Calculated properties

At the DD-PBE0 on HSE06 geometries level, the V_O–N_O center in Hf1 O4 Zr1 in Pc, monoclinic (polar orthorhombic phase, Hf and Zr in alternate (001) planes, charge 0, spin 1/2, on the O site with 1 Hf and 2 Zr at a mean 2.11 Å and the O site with 2 Hf and 2 Zr at a mean 2.19 Å, about C1 symmetry, nucleus: Zr with 5 O at 2.04 to 2.26 Å and 1 N at 2.07 Å, 3.93 Å from the atom with the most spin) shows a quadrupole coupling eQVzz/h of ⁹¹Zr of -42.7 MHz and a net spin on the atom (in its Voronoi cell) of 0.137 electrons.

At the r2SCAN on HSE06 geometries level, N_O in monoclinic ZrO2 (charge +2, spin 1/2, on the O site with 3 Zr at a mean 2.09 Å, about C1 symmetry, nucleus: Zr with 6 O at 2.06 to 2.27 Å and 1 N at 2.26 Å, 2.26 Å from the atom with the most spin) shows a quadrupole coupling eQVzz/h of ⁹¹Zr of 21.0 MHz and a net spin on the atom (in its Voronoi cell) of -0.006 electrons.